Computed values

[rVV10] Ti5VNiPd (Pmm2, orthorhombic), +4.5% biaxial strain in the (100) plane, other dimensions held: density of states within about 0.2 eV of the Fermi energy = 1.326 states/eV per atom
[DFT (PBEsol)] Ca2Ag3Au (R-3m, rhombohedral): bulk elastic modulus = 72 GPa
[r2SCAN meta-GGA] Zr2CoGe (P21/m): E_form = -0.60 eV/atom
[r2SCAN meta-GGA] YScO4 (Cm, monoclinic): E_form = -3.17 eV/atom